Calculated properties

Formula	Case	Theory	Remark	Quadrupole coupling constant C_Q of ¹¹⁵In [MHz]
amorphous InGaZnO4 of low density (4.75 g/cm³)	In atom (bonded to 5 O; 2.72 Å from the defect) at interstitial H (charge +1; as a hydroxyl; nearest metals In at 2.7 Å, In at 2.8 Å, Zn at 2.9 Å, In at 3.2 Å and In at 3.6 Å)	LAK on r2SCAN geometries	such values missed their lab check, which had only other elements; a learned potential made the glass; includes a lasting rearrangement of the glass; the sign means little, as η is near 1	209